DFT results

According to DFT (r2SCAN), a (110) slab of ThIrBi (F-43m, cubic) (slab thickness = 9.6 Å) has an ionization energy of 3.54 eV. According to rev-vdW-DF2, a nanosheet of Hf2ZrTi2S10 (C2/m, monoclinic) (1 ML) has an ionization energy of 6.28 eV.